DFT results

formula, symmetry, case, method, substitution energy [eV]
rhombohedral GeSi15, "R3, No. 146", "P incorporated on the Si sublattice (P_Si) (site 5 of 7), 1 of 30 replaced", PET-MAD-S 1.6 (machine-learned potential), -0.35